We ran TASK on V_O + N near the interface of a-SiO2 on a-InGaZnO4 (depth in a-InGaZnO4 = 3.1 Å, relative to interface 2) (remark: one site in one model; a metastable level in HSE06; the glass itself may hold the carrier; the passivant doesn't stay bonded at the defect; the defect moves or rebonds away from this site; includes a wider rearrangement of the stack; an unsure charge correction; its depth differs with its charge; the same calculation in HSE06 missed its lab check) and found that its transition level above valence band of amorphous InGaZnO4 (+5/+4) is 1.71 eV.